{"compound": "YSc4", "space_group": "I4/m", "method": "TM", "density of states within about 0.2 eV of the Fermi level [states/eV per atom]": 1.958}